Simulation summary

Compound  Space group  Case  Method  Volume per atom [Å^3/atom]
AlGaSeTe2  Cm  -  DFT (r2SCAN)  30.0
ordered Sn0.25Si0.25Ge0.5  R3m  +1.5% (0001) biaxial strain  AM05  25.9
CdMg2Se4Zn  R3m  -  PBEsol+D3(BJ)  19.9
RhAl3  Cmcm  -  DFT-PBEsol  14.4
CdZn4Se5  R3m  -1.5% biaxial strain in the (0001) plane  DFT-PBEsol  23.0
Hf3N  R-3c  -  DFT (r2SCAN)  17.3
AgK2O4P  I-42m  -  DFT (r2SCAN)  16.6
F6SnSr  Fm-3m  -  DFT (r2SCAN)  21.1
Cu2GeMgSe4  I-42m  uniaxial [001] strain of -1.5%  DFT-PBEsol  22.2
CuLaP  I41md  -  DFT (r2SCAN)  20.0
In2Sb  P63/mmc  -  hybrid DFT (HSE06)  27.1
GeC  P42/mnm  -  PET-OMAD-S+D3(BJ) (machine-learned potential)  12.3